First-principles data

## a-InGaZnO4 at a low density of 4.75 g/cm³, In atom (with a share of the trapped electrons; neighbours O at 2.14, 2.17, 2.19 and 2.54 Å; nearest metal Ga at 2.62 Å; 1.91 Å from the defect) at an O vacancy (charge 0; the missing O was bonded to 2 In and 1 Ga; nearest metals Ga at 1.9 Å, In at 1.9 Å, In at 2.4 Å, Zn at 3.3 Å and Zn at 3.4 Å)
r²SCAN ΔSCF results
remark: not checked against measurements; a learned potential made the glass; the structure isn't a minimum in HSE06
core-electron binding energy shift ΔCEBE of In 3d from the In mean in the defect-free film: 0.12 eV